Relaxed structures from a DFT study of these cases:
- bis(acetylacetonato)dicarbonylruthenium adsorbed on a full inhibitor layer of aniline (bound by aniline → C6H6N* + ½ H2; 4.5 per nm²) on bare TiN(100)
- the reaction Ru(acac)2(CO)2 → C12H13O6Ru* + H* (by C-H scission, with the H going to the surface's N; Ru(acac)2(CO)2 = bis(acetylacetonato)dicarbonylruthenium) at a full inhibitor layer of aniline (bound by aniline → C6H6N* + ½ H2; 4.5 per nm²) on bare TiN(100)
- the reaction [C6H6N]* + Ru(acac)2(CO)2 → [C6H6N]Ru(acac)2(CO)* + CO (Ru(acac)2(CO)2 = bis(acetylacetonato)dicarbonylruthenium) at a full inhibitor layer of aniline (bound by aniline → C6H6N* + ½ H2; 4.5 per nm²) on bare TiN(100)
- bis(acetylacetonato)dicarbonylruthenium adsorbed on a full inhibitor layer of aniline (bound by aniline → C6H6N* + ½ H2; 4.5 per nm²), less one molecule per cell, on bare TiN(100)
- the reaction Ru(acac)2(CO)2 → C12H13O6Ru* + H* (by C-H scission, with the H going to the surface's N; Ru(acac)2(CO)2 = bis(acetylacetonato)dicarbonylruthenium) at a full inhibitor layer of aniline (bound by aniline → C6H6N* + ½ H2; 4.5 per nm²), less one molecule per cell, on bare TiN(100)
- the reaction [C6H6N]* + Ru(acac)2(CO)2 → [C6H6N]Ru(acac)2(CO)* + CO (Ru(acac)2(CO)2 = bis(acetylacetonato)dicarbonylruthenium) at a full inhibitor layer of aniline (bound by aniline → C6H6N* + ½ H2; 4.5 per nm²), less one molecule per cell, on bare TiN(100)

They can include metastable forms and reference structures, such as a clean host or a free molecule. Learned potentials proposed many of the starting structures, and made any amorphous part.

A slab (C54H56N87O6RuTi80), relaxed in r2SCAN+rVV10 with the first 80 atoms held:
284
Lattice="13.3585 0 0 0 13.3585 0 0 0 32.5" pbc="T T F"
N 0 0 6
N 6.679 0 6
Ti 4.676 0.668 6
Ti 11.355 0.668 6
N 2.672 1.336 6
N 9.351 1.336 6
Ti 0.668 2.004 6
Ti 7.347 2.004 6
N 5.343 2.672 6
N 12.023 2.672 6
Ti 3.34 3.34 6
Ti 10.019 3.34 6
N 1.336 4.008 6
N 8.015 4.008 6
Ti 6.011 4.676 6
Ti 12.691 4.676 6
N 4.008 5.343 6
N 10.687 5.343 6
Ti 2.004 6.011 6
Ti 8.683 6.011 6
N 0 6.679 6
N 6.679 6.679 6
Ti 4.676 7.347 6
Ti 11.355 7.347 6
N 2.672 8.015 6
N 9.351 8.015 6
Ti 0.668 8.683 6
Ti 7.347 8.683 6
N 5.343 9.351 6
N 12.023 9.351 6
Ti 3.34 10.019 6
Ti 10.019 10.019 6
N 1.336 10.687 6
N 8.015 10.687 6
Ti 6.011 11.355 6
Ti 12.691 11.355 6
N 4.008 12.023 6
N 10.687 12.023 6
Ti 2.004 12.691 6
Ti 8.683 12.691 6
Ti 0 0 8.112
Ti 6.679 0 8.112
N 4.676 0.668 8.112
N 11.355 0.668 8.112
Ti 2.672 1.336 8.112
Ti 9.351 1.336 8.112
N 0.668 2.004 8.112
N 7.347 2.004 8.112
Ti 5.343 2.672 8.112
Ti 12.023 2.672 8.112
N 3.34 3.34 8.112
N 10.019 3.34 8.112
Ti 1.336 4.008 8.112
Ti 8.015 4.008 8.112
N 6.011 4.676 8.112
N 12.691 4.676 8.112
Ti 4.008 5.343 8.112
Ti 10.687 5.343 8.112
N 2.004 6.011 8.112
N 8.683 6.011 8.112
Ti 0 6.679 8.112
Ti 6.679 6.679 8.112
N 4.676 7.347 8.112
N 11.355 7.347 8.112
Ti 2.672 8.015 8.112
Ti 9.351 8.015 8.112
N 0.668 8.683 8.112
N 7.347 8.683 8.112
Ti 5.343 9.351 8.112
Ti 12.023 9.351 8.112
N 3.34 10.019 8.112
N 10.019 10.019 8.112
Ti 1.336 10.687 8.112
Ti 8.015 10.687 8.112
N 6.011 11.355 8.112
N 12.691 11.355 8.112
Ti 4.008 12.023 8.112
Ti 10.687 12.023 8.112
N 2.004 12.691 8.112
N 8.683 12.691 8.112
N 13.355 0.004 10.244
Ti 4.686 0.655 10.226
Ti 11.343 0.664 10.238
N 2.677 1.329 10.243
N 9.352 1.331 10.243
Ti 0.688 2.027 10.215
Ti 7.363 1.991 10.237
N 5.344 2.676 10.24
N 12.02 2.678 10.236
Ti 3.316 3.344 10.225
Ti 9.989 3.352 10.219
Ti 6.055 4.691 10.225
Ti 12.727 4.691 10.22
N 4.009 5.343 10.244
N 10.686 5.347 10.242
Ti 1.965 6.005 10.223
Ti 8.642 6.011 10.22
Ti 4.703 7.335 10.225
Ti 11.382 7.339 10.222
N 2.679 8.007 10.236
N 9.357 8.011 10.241
Ti 0.673 8.679 10.231
Ti 7.348 8.68 10.237
N 5.337 9.358 10.243
N 12.015 9.352 10.242
Ti 3.307 10.031 10.23
Ti 9.986 10.036 10.223
Ti 12.729 11.335 10.225
Ti 6.051 11.367 10.234
N 4.013 12.019 10.249
N 10.688 12.022 10.249
Ti 1.992 12.679 10.228
Ti 8.647 12.688 10.225
N 6.674 0.006 10.261
N 1.34 4.01 10.252
N 8.018 4.002 10.254
N -0.001 6.686 10.257
N 6.679 6.687 10.261
N 1.337 10.682 10.259
N 8.016 10.682 10.256
Ti 5.355 2.66 12.217
Ti 12.043 2.666 12.213
Ti 4.006 5.348 12.234
Ti 10.685 5.356 12.23
Ti 2.658 8.016 12.229
Ti 9.341 8.022 12.23
Ti 5.354 9.342 12.226
Ti 12.035 9.351 12.233
Ti 3.989 12.028 12.249
Ti 10.691 12.027 12.236
Ti 13.354 13.349 12.234
N 4.643 0.67 12.323
Ti 2.647 1.349 12.272
Ti 9.351 1.334 12.273
N 0.658 1.997 12.309
N 7.345 1.998 12.323
N 3.367 3.34 12.331
N 10.047 3.35 12.301
N 6.016 4.675 12.325
N 12.681 4.68 12.323
N 2.018 6.013 12.342
N 8.698 6.019 12.332
N 4.655 7.349 12.335
N 11.331 7.352 12.336
N 0.671 8.679 12.323
N 7.348 8.685 12.349
N 3.354 10.015 12.341
N 10.039 10.016 12.337
N 6.004 11.358 12.335
N 1.999 12.692 12.347
N 8.692 12.698 12.33
N 11.363 0.67 12.39
N 12.682 11.359 12.369
Ti 1.37 4.013 12.497
Ti 8.049 4.011 12.495
Ti 6.655 6.662 12.53
Ti 13.326 6.665 12.516
Ti 1.355 10.676 12.534
Ti 8.049 10.692 12.533
Ti 6.651 13.349 12.52
H 10.067 2.092 14.188
H 3.059 8.508 14.321
H 3.077 1.836 14.419
H 4.88 4.641 14.368
N 6.48 0.157 14.492
N 1.321 3.862 14.47
N 8.109 3.889 14.472
H 11.358 4.852 14.469
N 6.598 6.717 14.518
N 13.277 6.772 14.493
H 9.52 8.522 14.5
N 1.362 10.617 14.526
N 8.097 10.797 14.498
H 5.456 11.053 14.678
H 6.916 1.025 14.796
H 0.639 7.411 14.827
H 7.715 11.699 14.788
H 0.799 4.624 14.897
H 7.58 4.625 14.933
H 7.23 7.429 14.884
H 0.88 11.417 14.929
C 2.17 1.651 15.007
C 9.379 1.888 15.006
C 1.283 2.729 15.236
C 8.428 2.884 15.338
C 2.602 8.656 15.297
C 5.03 5.043 15.365
C 11.549 5.318 15.434
C 9.116 8.815 15.469
C 1.788 9.786 15.526
C 5.187 11.708 15.498
C 5.66 13.035 15.494
H 10.424 0.114 15.597
C 5.94 6.106 15.557
C 12.553 6.299 15.557
C 8.396 10.019 15.584
H 2.786 13.03 15.565
C 2.071 0.469 15.738
C 9.662 0.836 15.87
H 12.221 11.791 15.99
H 3.628 6.966 16.098
H 10.6 11.099 16.096
H 3.676 3.636 16.237
H 12.011 10.021 16.151
C 0.332 2.579 16.267
C 3.015 7.825 16.329
H 10.141 4.051 16.425
C 4.378 4.439 16.432
H 10.015 7.143 16.444
H 13.021 3.403 16.481
C 10.886 4.823 16.55
C 11.628 10.996 16.451
C 5.327 0.485 16.6
H 5.618 1.527 16.588
C 7.848 2.807 16.623
C 9.453 8.056 16.578
H 4.263 10.144 16.624
C 4.542 11.189 16.614
C 1.096 0.332 16.717
H 7.155 3.585 16.929
C 6.166 6.515 16.891
C 12.84 6.757 16.863
C 1.447 10.032 16.874
C 8.028 10.419 16.889
C 0.237 1.4 16.982
H 0.257 7.503 16.987
H 7.478 11.346 17.013
C 9.011 0.733 17.09
H 6.854 7.333 17.075
H 0.832 10.89 17.102
H 1.047 12.802 17.331
C 8.134 1.749 17.468
C 2.672 8.102 17.647
C 4.62 4.856 17.736
C 4.293 11.98 17.728
C 4.671 13.32 17.699
H 9.225 13.262 17.748
H 12.85 1.299 17.761
C 11.191 5.28 17.825
C 5.525 5.897 17.949
C 9.076 8.466 17.851
C 1.892 9.226 17.904
C 11.643 11.184 17.942
C 12.179 6.251 17.967
C 8.365 9.656 17.994
H 12.217 9.18 18.271
O 11.324 12.364 18.308
H 7.65 1.704 18.438
H 3.011 7.455 18.445
H 4.453 0.61 18.541
H 4.11 4.384 18.567
H 3.804 11.554 18.595
H 10.677 4.875 18.686
H 9.346 7.87 18.714
C 11.992 10.114 18.768
H 1.612 9.482 18.921
H 5.727 6.243 18.957
H 12.442 6.614 18.954
H 8.067 10 18.979
H 2.114 1.218 19.469
O 10.633 2.479 19.619
C 10.867 1.375 19.824
H 2.533 12.961 19.992
O 13.292 13.254 19.958
C 12.087 10.124 20.162
C 2.137 0.559 20.34
H 13.211 8.288 20.284
Ru 11.272 12.975 20.264
C 9.458 12.618 20.439
O 8.333 12.409 20.529
C 0.735 0.357 20.832
C 12.487 8.858 20.867
O 11.85 11.112 20.928
H 11.603 8.229 21.007
H 2.796 0.969 21.102
H 12.895 9.094 21.848
O 11.44 0.12 22.247
C 0.414 0.663 22.16
C 12.53 0.498 22.784
H 1.22 1.03 22.78
C 12.412 0.775 24.256
H 11.576 1.453 24.432
H 13.323 1.197 24.672
H 12.181 13.2 24.773

A slab (C42H42N87Ti80), relaxed in r2SCAN+rVV10 with the first 80 atoms held:
251
Lattice="13.3585 0 0 0 13.3585 0 0 0 27.5" pbc="T T F"
N 0 0 6
N 6.679 0 6
Ti 4.676 0.668 6
Ti 11.355 0.668 6
N 2.672 1.336 6
N 9.351 1.336 6
Ti 0.668 2.004 6
Ti 7.347 2.004 6
N 5.343 2.672 6
N 12.023 2.672 6
Ti 3.34 3.34 6
Ti 10.019 3.34 6
N 1.336 4.008 6
N 8.015 4.008 6
Ti 6.011 4.676 6
Ti 12.691 4.676 6
N 4.008 5.343 6
N 10.687 5.343 6
Ti 2.004 6.011 6
Ti 8.683 6.011 6
N 0 6.679 6
N 6.679 6.679 6
Ti 4.676 7.347 6
Ti 11.355 7.347 6
N 2.672 8.015 6
N 9.351 8.015 6
Ti 0.668 8.683 6
Ti 7.347 8.683 6
N 5.343 9.351 6
N 12.023 9.351 6
Ti 3.34 10.019 6
Ti 10.019 10.019 6
N 1.336 10.687 6
N 8.015 10.687 6
Ti 6.011 11.355 6
Ti 12.691 11.355 6
N 4.008 12.023 6
N 10.687 12.023 6
Ti 2.004 12.691 6
Ti 8.683 12.691 6
Ti 0 0 8.112
Ti 6.679 0 8.112
N 4.676 0.668 8.112
N 11.355 0.668 8.112
Ti 2.672 1.336 8.112
Ti 9.351 1.336 8.112
N 0.668 2.004 8.112
N 7.347 2.004 8.112
Ti 5.343 2.672 8.112
Ti 12.023 2.672 8.112
N 3.34 3.34 8.112
N 10.019 3.34 8.112
Ti 1.336 4.008 8.112
Ti 8.015 4.008 8.112
N 6.011 4.676 8.112
N 12.691 4.676 8.112
Ti 4.008 5.343 8.112
Ti 10.687 5.343 8.112
N 2.004 6.011 8.112
N 8.683 6.011 8.112
Ti 0 6.679 8.112
Ti 6.679 6.679 8.112
N 4.676 7.347 8.112
N 11.355 7.347 8.112
Ti 2.672 8.015 8.112
Ti 9.351 8.015 8.112
N 0.668 8.683 8.112
N 7.347 8.683 8.112
Ti 5.343 9.351 8.112
Ti 12.023 9.351 8.112
N 3.34 10.019 8.112
N 10.019 10.019 8.112
Ti 1.336 10.687 8.112
Ti 8.015 10.687 8.112
N 6.011 11.355 8.112
N 12.691 11.355 8.112
Ti 4.008 12.023 8.112
Ti 10.687 12.023 8.112
N 2.004 12.691 8.112
N 8.683 12.691 8.112
N 0 0.007 10.236
Ti 4.699 0.653 10.217
Ti 11.349 0.664 10.228
N 2.68 1.331 10.234
N 9.352 1.331 10.235
Ti 0.682 2.036 10.214
Ti 7.358 2.001 10.232
N 5.342 2.678 10.244
N 12.017 2.679 10.238
Ti 3.316 3.355 10.223
Ti 9.991 3.357 10.22
Ti 6.055 4.69 10.231
Ti 12.729 4.689 10.225
N 4.007 5.344 10.249
N 10.686 5.347 10.248
Ti 1.96 5.998 10.226
Ti 8.639 6.007 10.222
Ti 4.702 7.331 10.226
Ti 11.382 7.336 10.223
N 2.678 8.005 10.244
N 9.356 8.009 10.243
Ti 0.671 8.679 10.231
Ti 7.346 8.681 10.234
N 5.336 9.357 10.245
N 12.015 9.351 10.241
Ti 3.308 10.033 10.233
Ti 9.987 10.033 10.22
Ti 12.73 11.334 10.221
Ti 6.05 11.366 10.235
N 4.014 12.02 10.247
N 10.687 12.022 10.245
Ti 1.992 12.673 10.22
Ti 8.64 12.682 10.218
N 6.676 0.006 10.258
N 1.339 4.009 10.255
N 8.017 4.002 10.256
N 6.677 6.686 10.262
N 13.356 6.686 10.26
N 1.338 10.681 10.257
N 8.015 10.681 10.255
Ti 9.35 1.334 12.234
Ti 2.676 1.351 12.223
Ti 5.354 2.661 12.226
Ti 12.028 2.664 12.221
Ti 3.997 5.342 12.24
Ti 10.681 5.348 12.236
Ti 2.661 8.021 12.232
Ti 9.341 8.021 12.231
Ti 5.353 9.345 12.23
Ti 12.031 9.35 12.23
Ti 3.988 12.028 12.246
Ti 10.692 12.029 12.227
Ti 13.353 13.356 12.22
N 4.646 0.668 12.322
N 0.661 1.994 12.325
N 7.351 2.002 12.323
N 3.361 3.329 12.343
N 10.041 3.336 12.327
N 6.008 4.676 12.338
N 12.678 4.68 12.334
N 2.016 6.009 12.34
N 8.696 6.017 12.33
N 4.648 7.348 12.336
N 11.326 7.348 12.331
N 0.67 8.68 12.326
N 7.352 8.687 12.339
N 10.041 10.016 12.328
N 6.007 11.359 12.343
N 2.001 12.705 12.337
N 8.697 12.699 12.319
N 11.358 0.668 12.388
N 3.349 10.017 12.358
N 12.678 11.364 12.353
Ti 1.35 3.98 12.54
Ti 8.049 3.999 12.52
Ti 6.653 6.668 12.528
Ti 13.333 6.664 12.527
Ti 1.348 10.685 12.522
Ti 8.057 10.69 12.536
Ti 6.651 13.347 12.517
H 2.067 1.312 14.36
H 9.767 1.874 14.367
H 2.932 8.605 14.437
N 6.575 0.189 14.483
N 1.339 3.921 14.498
N 8.103 3.987 14.491
H 5.014 4.669 14.5
N 6.614 6.821 14.507
N 13.297 6.835 14.497
H 9.692 8.553 14.455
N 1.274 10.723 14.514
N 8.143 10.761 14.497
H 11.734 4.648 14.602
H 5.196 11.25 14.636
H 7.122 1.001 14.765
H 1.079 4.843 14.848
H 7.655 4.83 14.846
H 0.536 7.609 14.783
H 7.231 7.567 14.825
H 7.703 11.627 14.811
H 0.725 11.507 14.856
C 9.278 2.025 15.327
C 1.925 1.711 15.36
C 2.505 8.823 15.414
C 9.261 8.804 15.423
C 1.497 3.041 15.538
C 8.466 3.163 15.518
C 5.111 5.155 15.466
C 11.852 5.171 15.548
C 5.165 11.856 15.536
C 5.945 6.285 15.584
C 12.658 6.323 15.604
C 1.684 9.958 15.573
C 8.499 9.98 15.566
C 5.857 13.083 15.564
H 10.247 0.321 16.185
H 2.512 13.209 16.243
H 3.518 7.177 16.324
C 2.142 0.854 16.427
C 9.621 1.185 16.378
H 10.15 7.097 16.355
H 3.898 3.698 16.456
C 2.897 8.047 16.494
C 9.574 8 16.509
H 10.728 3.718 16.64
C 4.51 4.583 16.579
C 11.304 4.63 16.703
H 4.105 10.377 16.657
C 4.573 11.351 16.687
C 5.854 0.448 16.773
H 6.36 1.407 16.806
C 8.058 3.434 16.845
C 1.259 3.452 16.867
C 6.119 6.828 16.875
C 12.843 6.927 16.864
H 0.082 7.828 16.925
C 1.303 10.282 16.894
C 8.104 10.33 16.877
H 7.451 4.314 17.033
H 0.921 4.467 17.045
H 6.746 7.704 16.994
H 7.517 11.231 17.022
H 0.682 11.157 17.055
C 1.911 1.288 17.727
C 9.192 1.462 17.67
C 4.703 5.124 17.846
C 2.519 8.394 17.786
C 9.161 8.356 17.788
C 1.457 2.59 17.931
C 8.422 2.605 17.889
C 11.512 5.229 17.941
C 4.609 12.063 17.88
C 5.243 13.303 17.906
C 5.512 6.253 17.979
C 12.283 6.387 18.007
C 1.725 9.524 17.972
C 8.433 9.532 17.959
H 9.459 0.808 18.489
H 2.089 0.623 18.563
H 9.405 7.723 18.632
H 2.834 7.788 18.626
H 4.233 4.671 18.71
H 5.267 0.526 18.822
H 11.083 4.793 18.834
H 4.148 11.654 18.771
H 8.09 2.848 18.893
H 1.26 2.946 18.936
H 8.1 9.826 18.949
H 5.673 6.696 18.955
H 12.451 6.878 18.96
H 1.421 9.815 18.972

A slab (C54H56N87O6RuTi80), relaxed in r2SCAN+rVV10 with the first 80 atoms held:
284
Lattice="13.3585 0 0 0 13.3585 0 0 0 32.5" pbc="T T F"
N 0 0 6
N 6.679 0 6
Ti 4.676 0.668 6
Ti 11.355 0.668 6
N 2.672 1.336 6
N 9.351 1.336 6
Ti 0.668 2.004 6
Ti 7.347 2.004 6
N 5.343 2.672 6
N 12.023 2.672 6
Ti 3.34 3.34 6
Ti 10.019 3.34 6
N 1.336 4.008 6
N 8.015 4.008 6
Ti 6.011 4.676 6
Ti 12.691 4.676 6
N 4.008 5.343 6
N 10.687 5.343 6
Ti 2.004 6.011 6
Ti 8.683 6.011 6
N 0 6.679 6
N 6.679 6.679 6
Ti 4.676 7.347 6
Ti 11.355 7.347 6
N 2.672 8.015 6
N 9.351 8.015 6
Ti 0.668 8.683 6
Ti 7.347 8.683 6
N 5.343 9.351 6
N 12.023 9.351 6
Ti 3.34 10.019 6
Ti 10.019 10.019 6
N 1.336 10.687 6
N 8.015 10.687 6
Ti 6.011 11.355 6
Ti 12.691 11.355 6
N 4.008 12.023 6
N 10.687 12.023 6
Ti 2.004 12.691 6
Ti 8.683 12.691 6
Ti 0 0 8.112
Ti 6.679 0 8.112
N 4.676 0.668 8.112
N 11.355 0.668 8.112
Ti 2.672 1.336 8.112
Ti 9.351 1.336 8.112
N 0.668 2.004 8.112
N 7.347 2.004 8.112
Ti 5.343 2.672 8.112
Ti 12.023 2.672 8.112
N 3.34 3.34 8.112
N 10.019 3.34 8.112
Ti 1.336 4.008 8.112
Ti 8.015 4.008 8.112
N 6.011 4.676 8.112
N 12.691 4.676 8.112
Ti 4.008 5.343 8.112
Ti 10.687 5.343 8.112
N 2.004 6.011 8.112
N 8.683 6.011 8.112
Ti 0 6.679 8.112
Ti 6.679 6.679 8.112
N 4.676 7.347 8.112
N 11.355 7.347 8.112
Ti 2.672 8.015 8.112
Ti 9.351 8.015 8.112
N 0.668 8.683 8.112
N 7.347 8.683 8.112
Ti 5.343 9.351 8.112
Ti 12.023 9.351 8.112
N 3.34 10.019 8.112
N 10.019 10.019 8.112
Ti 1.336 10.687 8.112
Ti 8.015 10.687 8.112
N 6.011 11.355 8.112
N 12.691 11.355 8.112
Ti 4.008 12.023 8.112
Ti 10.687 12.023 8.112
N 2.004 12.691 8.112
N 8.683 12.691 8.112
Ti 11.371 0.638 10.222
Ti 4.69 0.654 10.213
N 2.677 1.329 10.244
N 9.357 1.331 10.234
Ti 0.671 2.002 10.25
Ti 7.35 2.004 10.232
N 5.338 2.678 10.238
N 12.02 2.675 10.243
Ti 3.315 3.351 10.223
Ti 9.995 3.357 10.221
Ti 6.056 4.69 10.226
Ti 12.73 4.691 10.225
N 4.008 5.341 10.245
N 10.683 5.349 10.242
Ti 1.962 6.003 10.218
Ti 8.637 6.002 10.215
Ti 4.7 7.329 10.214
Ti 11.376 7.33 10.207
N 2.68 8.007 10.222
N 9.355 8.013 10.232
Ti 0.674 8.683 10.223
Ti 7.345 8.68 10.22
N 12.016 9.35 10.241
N 5.337 9.358 10.237
Ti 3.312 10.032 10.211
Ti 9.994 10.052 10.216
Ti 6.049 11.371 10.231
Ti 12.722 11.358 10.241
N 4.008 12.022 10.242
Ti 1.972 12.677 10.233
Ti 8.659 12.677 10.229
N -0.001 0.001 10.295
N 6.676 0.007 10.257
N 1.338 4.003 10.251
N 8.016 4.004 10.253
N 6.677 6.686 10.255
N 13.356 6.689 10.255
N 1.338 10.68 10.255
N 8.011 10.679 10.254
N 10.691 12.026 10.254
Ti 2.682 1.368 12.24
Ti 9.264 1.376 12.207
Ti 5.357 2.665 12.222
Ti 12.069 2.771 12.214
Ti 4.003 5.339 12.232
Ti 10.666 5.364 12.231
Ti 2.673 8.015 12.206
Ti 9.35 8.032 12.212
Ti 5.34 9.343 12.219
Ti 12.044 9.328 12.226
Ti 3.986 12.027 12.236
N 4.642 0.67 12.312
N 7.342 2.021 12.344
N 10.039 3.336 12.333
N 6.006 4.688 12.338
N 2.022 6.021 12.316
N 8.69 6.021 12.319
N 4.647 7.345 12.31
N 11.319 7.348 12.315
N 0.676 8.681 12.316
N 7.339 8.678 12.315
N 3.366 9.997 12.32
N 12.698 11.314 12.316
N 8.676 12.698 12.31
N 11.335 0.72 12.394
N 0.662 2.004 12.365
N 3.363 3.333 12.352
N 12.68 4.696 12.363
N 10.022 9.996 12.354
N 5.996 11.359 12.352
Ti 10.637 11.908 12.367
N 2.012 12.684 12.382
Ti 0.09 13.269 12.428
Ti 1.375 4.01 12.475
Ti 8.048 4.029 12.539
Ti 6.653 6.681 12.506
Ti 13.319 6.667 12.501
Ti 7.992 10.662 12.525
Ti 6.634 13.344 12.508
Ti 1.384 10.626 12.566
H 11.492 0.683 13.405
H 2.527 7.987 14.313
N 6.55 0.277 14.471
H 2.047 1.572 14.512
N 8.166 4.134 14.501
N 1.421 4.173 14.48
N 6.591 6.914 14.484
N 13.259 6.945 14.47
H 9.273 8.311 14.517
N 1.587 10.569 14.53
N 7.994 10.686 14.491
C 10.787 12.274 14.541
O 13.059 13.012 14.514
H 9.303 1.708 14.605
H 5.269 4.599 14.585
H 10.344 13.271 14.562
H 7.021 1.147 14.708
H 1.152 5.121 14.742
H 0.425 7.79 14.683
H 5.369 11.258 14.712
H 11.757 4.736 14.772
H 7.854 5.069 14.764
H 7.074 7.768 14.753
H 7.614 11.587 14.777
H 1.246 11.444 14.933
H 10.138 11.612 15.101
C 12.138 12.291 15.06
C 2.523 8.432 15.303
C 2.088 2.071 15.477
C 5.341 5.112 15.537
C 9.114 8.769 15.491
C 2.057 9.742 15.522
C 8.991 2.106 15.571
C 1.714 3.437 15.565
C 8.424 3.392 15.624
C 6.017 6.347 15.598
C 12.66 6.503 15.627
C 8.458 10.011 15.586
C 5.34 11.865 15.611
C 5.91 13.151 15.589
C 11.885 5.329 15.675
O 12.189 2.061 15.969
H 3.217 6.579 16.114
C 12.315 11.473 16.224
C 2.886 7.586 16.34
H 11.559 10.701 16.341
H 2.652 0.287 16.493
H 10.039 7.124 16.494
H 9.617 0.353 16.634
C 2.369 1.327 16.594
H 4.395 3.527 16.612
C 9.561 8.088 16.612
C 9.192 1.348 16.716
C 4.874 4.497 16.688
C 5.887 0.542 16.783
H 6.296 1.548 16.782
C 12.858 7.207 16.835
H 0.084 8.121 16.815
H 4.553 10.285 16.802
C 4.892 11.311 16.798
C 8.122 3.902 16.906
C 1.658 4.014 16.863
H 10.769 3.972 16.889
C 11.358 4.878 16.876
C 6.153 6.957 16.862
H 6.659 7.915 16.934
C 2.076 10.174 16.865
C 8.313 10.556 16.883
C 12.598 1.732 16.988
H 7.727 4.907 16.987
H 1.384 5.059 16.956
H 7.821 11.518 16.992
H 1.862 11.211 17.074
C 13.01 11.779 17.368
O 0.514 12.753 17.442
C 2.807 8.015 17.659
C 2.254 1.892 17.886
C 5.035 5.1 17.931
C 9.393 8.637 17.878
C 2.413 9.326 17.904
C 8.846 1.856 17.963
C 8.322 3.145 18.043
C 1.951 3.272 17.975
C 5.674 6.336 18.003
C 12.34 6.737 18.028
C 8.772 9.879 17.999
C 4.905 12.047 17.979
C 5.39 13.353 17.953
C 11.583 5.568 18.062
H 13.022 9.921 18.423
Ru 0.023 1.073 18.542
H 3.069 7.344 18.466
C 12.738 10.959 18.608
H 2.696 1.371 18.727
H 4.674 4.61 18.828
H 9.746 8.102 18.751
H 5.402 0.592 18.859
H 8.97 1.255 18.852
H 1.941 3.752 18.945
H 12.521 7.3 18.939
H 2.39 9.71 18.919
H 11.677 10.96 18.863
H 4.547 11.605 18.902
H 8.058 3.567 19.007
H 11.176 5.19 18.992
H 5.803 6.828 18.961
H 8.639 10.328 18.977
C 11.796 0.431 19.21
H 13.322 11.342 19.444
O 10.842 0.027 19.707
O 13.072 2.799 19.654
O 1.073 0.215 20.115
H 13.354 5.098 20.678
C 0.16 2.981 20.828
C 1.331 0.798 21.216
C 13.156 4.317 21.415
C 0.932 2.088 21.586
H 12.083 4.336 21.619
H 3.081 13.044 21.684
C 2.151 13.338 22.173
H 0.337 4.525 22.336
H 1.612 12.418 22.408
H 1.238 2.427 22.565
H 2.376 0.513 23.093
